r2SCAN+rVV10 run on triclinic C13H9F2NO (space group P-1, triclinic) finished: energy above hull = 257 meV/atom, cohesive energy = 5.28 eV/atom, density = 1.63 g/cm³
r2SCAN run on monoclinic Hg2PbO4 (space group C2/m, monoclinic) finished: electrons per atom (filled shells, O 2p) = 5.0, band centre from the valence band top (filled shells, O 2p) = -2.21 eV